Compound  System  Theory  Remark  Result
splitting of CHCHCHCC* into CHCHCC* and CH* on the Ni2Al3(10-11) surface with aluminum as the outermost layer  -  rev-vdW-DF2  not checked against measurements  reaction energy (each species adsorbed separately) -0.56 eV
the reaction SiH4* + I* → SiH3* + HI* on Si/Ti-terminated Ti5Si3(0001)  -  r2SCAN+rVV10//rev-vdW-DF2  not checked against measurements; run without spin, with rev-vdW-DF2's change with spin added; the program warned about an electronic state  reaction energy (each species adsorbed separately) 2.61 eV
the reaction Sc(CH3NCH2)(N(CH3)2)* → Sc(N(CH3)2)* + CH3NCH2* on Sc/Si-terminated ScSi(010) (axes c < a < b)  -  optB88-vdW//rev-vdW-DF2  this method puts whole depositions too far uphill  reaction energy (each species adsorbed separately) 1.68 eV
a-Al3O3N  reaction Al-N + HCl → Al-Cl + H-N of one molecule with one Al-N bond, at one 1.97 Å bond picked for a low transition state and for a low product, with the attacked Al bonded to 2 O and 2 N, and the leaving N to 4 Al at angles of 106°, 113° and 117° to the bond  PBE0-D3(BJ) on r2SCAN+rVV10 geometries  the same calculation in r2SCAN+rVV10 missed its lab check on reaction energies; a learned potential made the glass; other bonds change too; the search is unsure in glasses with a metal; the molecule falls apart with no barrier; includes a lasting rearrangement of the glass  reaction energy (from the free gas and the empty glass, negative if favourable) -0.38 eV
hydroxylated m-ZrO2(001) surface with 7.5 nm⁻² of bridging OH  reaction O-H* + O-Ta(NMe2)4* → (O)2Ta(NMe2)3* + HNMe2 (later ligand exchange; following O-H* + Ta(NMe2)5 → O-Ta(NMe2)4* + HNMe2; the grafted Ta is bonded to two O of the surface), 1.07 nm² cell  r2SCAN+rVV10  not checked against measurements; other bonds change too  reaction energy (to the separated products) 0.24 eV; desorption energy of the gaseous product 0.65 eV
dissociation of adsorbed cyclo[CH2CH2CH2CHCH] into adsorbed cyclo[CH2CH2CHCHCH] and adsorbed H on the Ni/Si-terminated NiSi(010) slab (axis convention b < a < c)  -  rev-vdW-DF2  not checked against measurements  reaction energy (each species adsorbed separately) 0.30 eV
reaction Co(CH3CH(CH3)NC(CH2)NCH(CH3)CH3)(iPr-amd)* → Co(iPr-amd)* + CH3CH(CH3)NC(CH2)NCH(CH3)CH3* on Co/Si-terminated CoSi2(110)  iPr-amd: N,N'-diisopropylacetamidinate  rev-vdW-DF2  this method puts whole depositions too far uphill  reaction energy (each species adsorbed separately) -2.59 eV
hydroxylated α-phase Al2O3(0001) at 15.3 bridging OH per nm²  reaction O-H* + O-Y(OH)2* → (O)2Y(OH)* + H2O (condensation; following O-H* + YCp3 → O-Y(C5H5)2* + CpH and then O-Y(C5H5)2* + H2O → O-Y(C5H5)(OH)* + CpH and then O-Y(C5H5)(OH)* + H2O → O-Y(OH)2* + CpH; the grafted Y is bonded to one O and two OH of the surface), 1.37 nm² cell  HSE06-D3(BJ)//r2SCAN+rVV10  not checked against measurements  reaction energy (to the separated products) 1.51 eV; reaction energy (to the separated products, at the best site found) 1.07 eV; reaction energy (to the adsorbed products, before desorption) 0.61 eV; desorption energy of the gaseous product 0.91 eV
ZnF2(110) carrying one additional ZnF2 formula unit  ligand transfer F* + TiCl4 → Cl* + TiFCl3, which hands Cl to the added Zn atom (originally bonded to 5 F), 1.65 nm² cell  ωB97M-V//r2SCAN+rVV10  not checked against measurements; the product has a lower form  reaction energy (from the separated reactants to the separated products) -0.32 eV; desorption energy of the gaseous product 0.97 eV
reaction dmap* + HI* → Hdmap* + I* on Cu(111)  Hdmap: 1-dimethylamino-2-propanol, dmap: 1-dimethylamino-2-propoxide  rev-vdW-DF2  not checked against measurements  reaction energy (each species adsorbed separately) -1.30 eV
slab of Ge(111) whose top-layer atoms are each capped with one H  etch step (*Ge)3GeH + Br(g) → (*Ge)3Ge• + HBr(g) (Br• taking H), 1.25 nm² cell  HSE06-D3(BJ)//r2SCAN+rVV10 with a CCSD(T) cluster correction  not checked against measurements; without the halogen atom's spin-orbit coupling  reaction energy (from the separated reactants to the separated products) -0.69 eV; reaction energy (from the separated reactants to the adsorbed products, before desorption) -0.85 eV
3C-SiC(001)-2×1 with H on all other surface sites  reaction C2H4(g) → C2H4* (addition to dangling bonds; one C atom bonds to each site) at the two atoms of one dimer (bare Si and bare Si), 1.52 nm² cell  r2SCAN+rVV10  not checked against measurements  reaction energy (from the separated reactants to the product) -2.89 eV
surface reaction Si2H6(ads) → 2 SiH3(ads) on Si-terminated NbSi2(10-12) with 3.9 N(CH3)2 per nm² coadsorbed  1.53 nm² cell  RPBE//rev-vdW-DF2  not checked against measurements; the layer rearranges into a higher form than its reference, and a lower one may exist; an adsorbed state may be short-lived  reaction energy (each species adsorbed separately) -0.26 eV
hydrogenated amorphous silicon carbide (a-SiC:H, 42 at.% H, Si40C44H60 cell)  reaction Si-CH3 + H2S → Si-SH + CH4 of one molecule with one Si-CH3 bond, at one 1.89 Å bond picked as typical, with the attacked Si bonded to 4 C, and the leaving C to 3 H and 1 Si at angles of 111°, 111° and 112° to the bond  r2SCAN+rVV10  this method missed its lab check on reaction energies; the glass is a bond-switching model  reaction energy (from the free gas and the empty glass, with the by-product removed to the gas, negative if favourable) -0.89 eV
reaction HfHCpCl2* → HfCpCl2* + H* on Hf/N-terminated HfN(100)  -  optB88-vdW//rev-vdW-DF2  this method puts whole depositions too far uphill  reaction energy (each species adsorbed separately) 0.72 eV
RuAl(110) with a terrace Cl coverage of 1.0 nm⁻²  etch step *Ru + *Cl → RuCl(g) (the Ru is an adatom, and takes Cl from the terrace), 1.00 nm² cell  rev-vdW-DF2//r2SCAN+rVV10  not checked against measurements; its electronic state is in doubt; r2SCAN+rVV10's magnetism here may be an artefact; the open-shell product is less sure  reaction energy (to the separated products) 5.44 eV; desorption energy of the gaseous product 5.74 eV
borosilicate glass with four B to 15 Si (modelled as Si30B8O72)  reaction B-O + H2 → B-H + H-O of one molecule with one B-O bond, at one 1.36 Å bond picked as typical, with the attacked B bonded to 3 O, and the leaving O to 1 B and 1 Si at an angle of 125° to the bond  rev-vdW-DF2 on r2SCAN+rVV10 geometries  the same calculation in r2SCAN+rVV10 missed its lab check on reaction energies; the glass is a bond-switching model; the attacked bond doesn't fully break  reaction energy (from the free gas and the empty glass, negative if favourable) 0.88 eV
Ir(CH2CHCH2)(CO)3* + O* → Ir(CH2CHCH2)(CO)2* + CO2* step on the (100) surface of Ir  -  optB88-vdW//rev-vdW-DF2  this method puts whole depositions too far uphill  reaction energy (each species adsorbed separately) 0.52 eV
β-Si3N4(0001) with 6.0 Cl and 6.0 NH per nm²  etch step (*N)2SiCl2 + HF(g) → (*N)SiCl2F + *NH (HF breaking the Si-N back bond; once the site has reacted with 1 HCl; the site also has a dative bond to *NH2), 1.50 nm² cell  HSE06-D3(BJ)//r2SCAN+rVV10 with a CCSD(T) cluster correction  not checked against measurements; includes the relief of any strain from the step before; other bonds change too  reaction energy (from the separated reactants to the product) -1.81 eV
the reaction Cu(hfac)* → Cu(CF3C(O)CC(CF3)O)* + H* on Al/Cu-terminated θ-CuAl2(101)  hfac: hexafluoroacetylacetonate  rev-vdW-DF2  this method puts whole depositions too far uphill  reaction energy (each species adsorbed separately) 0.55 eV
CH3OH* → CH3O* + H* on Ru(0001) precovered with 2.9 CH2CHCH2/nm²  1.02 nm² cell  optB88-vdW//rev-vdW-DF2  not checked against measurements  reaction energy (each species adsorbed separately) -0.61 eV
α-cristobalite SiO2(101) slab with 4.9 single Si–OH groups per square nanometer of surface  reaction O-GaMe2* + glycol → O-GaMe(OCH2CH2OH)* + CH4 (co-reactant's ligand exchange; following O-H* + GaMe3 → O-GaMe2* + CH4; the grafted Ga is bonded to one O and one OH of the surface), 1.63 nm² cell  HSE06-D3(BJ)//r2SCAN+rVV10 with a CCSD(T) cluster correction  not checked against measurements  reaction energy (from the separated reactants to the separated products) -0.82 eV; reaction energy (from the separated reactants to the adsorbed products, before desorption) -1.05 eV; desorption energy of the gaseous product 0.23 eV
splitting of surface-bound SiH2Cl2 into surface-bound SiHCl2 and H on the Co/Si-terminated (100) face of CoSi already carrying 3.4 CH2CHCH2 adsorbates per square nanometer  1.17 nm² cell  rev-vdW-DF2  not checked against measurements; the layer rearranges into a higher form than its reference, and a lower one may exist; an adsorbed state may be short-lived; it may split as it lands  reaction energy (each species adsorbed separately) -0.07 eV
the reaction Al(C2H5)I2* → AlI2* + C2H5* on Al-terminated D023-ZrAl3(110)  -  optB88-vdW//rev-vdW-DF2  this method puts whole depositions too far uphill  reaction energy (each species adsorbed separately) 0.12 eV